Compound, Symmetry, System, Method, Remark, E_vac − E_F [eV], measured
tetragonal Sc₅Ag₄Zn(101), No. 123, film thickness 13.2 Å, r2SCAN+D3(BJ)-ATM, -, 3.48, -
MgHf₂Ni₂, -, "(100) surface slab, ≈7-Å-thick layer, indices in the ordered crystal's lattice basis", DFT-PBEsol, -, 4.01, -
trigonal Ti₂TaMo₃(112̄0), No. 156, film thickness 6.8 Å, DFT-PBEsol, -, 4.71, -
Ti₅O₂, -, "(001) surface slab, t ≈ 8 Å, outermost Ti atoms replaced with V", rev-vdW-DF2, -, 3.32, -
orthorhombic TiNb₂Mo₃(010), No. 38, film thickness 6.8 Å, DFT-PBEsol, -, 4.73, -
hexagonal MnFe(112̄0), No. 187, film thickness 8.5 Å, DFT-PBEsol, doubtful, 4.06, -
Mg₅Zr₄, -, "(101) surface slab, thickness ≈ 8 Å, indexed as {103} in the underlying tetragonal cell", DFT-r2SCAN, -, 3.65, -
orthorhombic WRh(100), No. 51, film thickness 11.0 Å, rev-vdW-DF2, -, 5.16, -
Au₅Ag, -, "(101̄0) surface slab, t_film ≈ 9 Å, surface ∥ parent {11-20}_hex, Ni replacing the outermost Au", DFT-HSE06, doubtful, 4.29, -
MoVS₄, -, "neutral Vac_{S} center (next to 2 Mo and 1 V) in a sheet, 36-atom supercell", DFT-PBEsol, -, 5.76, -
tetragonal TiWN(110), No. 109, film thickness 4.5 Å, rev-vdW-DF2, -, 3.93, -
orthorhombic GeSeTe, No. 25, "ultrathin sheet, number of layers: 5", PBEsol+D3, doubtful, 4.59, -
hexagonal Co₃Ni₃Cu(0001), No. 176, film thickness 10.0 Å, DFT (LDA), -, 5.12, -
hexagonal HfAgZn(112̄0), No. 187, film thickness 11.3 Å, DFT (LDA), -, 4.40, -
Zn₃In, -, "(001) surface slab, ~8 Å thick", DFT-PBEsol, -, 4.39, -
ThSi2-type YSi2, I41/amd, "(110) surface, 13.8 Å film", HISS, -, 3.97, YSi2 (phase not stated): work function = 3.26 eV
orthorhombic Ni₃P(001), No. 63, film thickness 13.1 Å, DFT (LDA), -, 4.45, -
monoclinic V₂Sn₃Se₁₀, No. 12, "ultrathin sheet, number of layers: 2", DFT-r2SCAN, -, 5.90, -
K2NiF4-type Sr₂RuO₄(001), -, film thickness 19.0 Å, DFT-r2SCAN, -, 2.54, -
tetragonal AgCu₂Al(110), No. 99, film thickness 4.3 Å, DFT (LDA), -, 4.88, -
trigonal YHf₂N₃(112̄0), No. 164, film thickness 4.9 Å, DFT-HSE06, -, 3.11, -
Pd4Au4Ag, I4/mmm, "(100) surface, 12.7 Å film", DFT-r2SCAN, -, 5.00, -
orthorhombic Hf₂TaNbGe₂(100), No. 71, film thickness 3.8 Å, DFT-r2SCAN, -, 3.92, -
hexagonal TiRuP(101̄0), No. 189, film thickness 16.1 Å, DFT-HSE06, -, 3.87, -
HfZrAg, I4mm, "(110) surface, 9.0 Å film", r2SCAN+SOC, -, 3.79, -
ScInAl, P-6m2, "(11-20) surface, 11.6 Å film", N12, -, 3.92, -
YIr2B2, Fddd, "(010) surface, 6.9 Å film", r2SCAN+SOC, -, 4.67, -
orthorhombic Sc₂ZnN(110), No. 63, film thickness 9.3 Å, GAM, -, 2.61, -
monoclinic Y₂CuAl₃(010), No. 8, film thickness 8.9 Å, DFT-PBEsol, -, 3.91, -
Zr3NbBi, -, "(001) film, about 11 Å thick (on the ordered crystal's own axes), with Sn for the outermost Bi", DFT-PBEsol, -, 4.40, -
PdAgF₄, -, "(100) surface slab, ~11 Å thick ({110} of the parent tetragonal lattice), outermost F replaced by Br", DFT-r2SCAN, -, 5.64, -
Zr2ZnAl, Amm2, "(010) surface, 6.7 Å film", DFT-r2SCAN, -, 3.37, -